Computed values

| Crystal | System | Functional | Remark | Result |
|---|---|---|---|---|
| gas-phase ligand exchange Rh(EtCp)(cod) + AlH3 → RhH(cod) + AlH2(EtCp) | cod: 1,5-cyclooctadiene | PW6B95-D3(BJ)//ωB97X-D3(BJ) | not checked against measurements; one step's saddle wasn't found in DFT | ΔH<sub>TS</sub> (298 K, singlet, step 1 of 2, vs. separated reactants) 1.4 kJ/mol |
| gas-phase ligand exchange Pt(CH3)3Cp + Zn(C2H5)2 → Pt(C2H5)(CH3)2Cp + Zn(C2H5)(CH3) | - | ωB97M-V//ωB97X-D3(BJ) | not checked against measurements; DFT didn't confirm the whole path; part of the path wasn't followed, so the barrier may be higher | ΔH<sub>TS</sub> (298 K, singlet, step 2 of 2, vs. separated reactants) 100.2 kJ/mol |
| the gas-phase ligand exchange WBr5 + TiCl4 → WBr4Cl + TiBrCl3 | - | ωB97M-V//ωB97X-D3(BJ) | not checked against measurements; strong spin-orbit coupling is left out | H(TS) − H(separated reactants) at 298 K, doublet path, step 1 of 2 -11.3 kJ/mol |
| protolytic ligand substitution of TaI5(g) with (CH3)2NNH2(g) that produces Ta(CH3N(CH3)NH)I4(g) and releases HI(g) | - | ωB97M-V//ωB97X-D3(BJ) | this method missed its lab check on activation energies | ΔH<sub>TS</sub> (298 K, singlet, step 2 of 2, vs. separated reactants) -38.3 kJ/mol |
| gas-phase addition pathway from OsO<sub>4</sub> + BCl<sub>3</sub> to OsO<sub>3</sub>(BCl<sub>2</sub>O)Cl | - | PBE0-D3(BJ)//ωB97X-D3(BJ) | not checked against measurements; DFT didn't confirm the whole path | ΔH<sub>TS</sub> (298 K, singlet, step 1 of 2, vs. separated reactants) 24.9 kJ/mol |
| gas-phase formation of NiHCl and SiHCl<sub>3</sub> from NiCl<sub>2</sub> and SiH<sub>2</sub>Cl<sub>2</sub> via ligand exchange | - | PBE0-D3(BJ)//ωB97X-D3(BJ) | not checked against measurements | relative enthalpy of the triplet transition state for step 2 of 2 at 298 K (separated reactants = 0) 30.7 kJ/mol |
| gas-phase ligand exchange Cu(hfac)(cod) + BH3 → CuH(cod) + BH2OC(CF3)(CHC(CF3)(O)) | cod: 1,5-cyclooctadiene, hfac: hexafluoroacetylacetonate | PW6B95-D3(BJ)//ωB97X-D3(BJ) | not checked against measurements | ΔH<sub>TS</sub> (298 K, singlet, step 2 of 2, vs. separated reactants) 72.6 kJ/mol |
| the gas-phase ligand exchange Sc(MeCp)3 + AlCl3 → Sc(MeCp)2Cl + Al(MeCp)Cl2 | - | r2SCAN-D4//ωB97X-D3(BJ) | not checked against measurements | ΔH<sub>TS</sub> (298 K, singlet, step 1 of 2, vs. separated reactants) -91.7 kJ/mol |